DFT results

We ran r2SCAN meta-GGA on a neutral platinum monovacancy in monoclinic SrPtIn4 (P21/m, No. 11) (24-atom supercell, referenced to the pure elements) (remark: doubtful: it includes the strain energy of another functional's geometry) and found that its formation energy is 2.13 eV. When a neutral sulfur monovacancy in tetragonal Zr2CuS4 (I41/amd, No. 141) (calculated in a cell of 28 atoms) is calculated with DFT (PBEsol), the density of states within about 0.4 eV of the Fermi level is 0.439 states/eV per atom. When neutral interstitial boron in tetragonal Sc2CrPt9 (P4/mmm, No. 123) (24-atom supercell, referenced to the pure elements) is calculated with DFT (PBEsol), the formation energy is -0.06 eV. We ran BEEF-vdW on tetragonal CoNi2 (I41/amd, No. 141) (remark: doubtful: it includes the strain energy of another functional's geometry) and found that its formation energy is 0.02 eV/atom.